First-principles data

HSE03 predicts that Mo2W2S3Se5 (space group P3m1) has a computed widest gap near the Fermi level of 0.929 eV and a computed gap between filled and empty levels of 0.929 eV.